First-principles data

| Compound | Symmetry | Case | Method | Remark | C_Q(²⁵Mg) [MHz] | Spin density integrated over the atom's Voronoi cell [electrons] |
|---|---|---|---|---|---|---|
| MgO | Fm-3m | B on Mg's site next to interstitial H, charge +1, spin 1/2, about Cs symmetry, nucleus: Mg with 6 O at 2.07 to 2.12 Å, 4.69 Å from the atom with the most spin | DD-PBE0 on HSE06 geometries | this charge is never the stable one | 2.89 | 0.013 |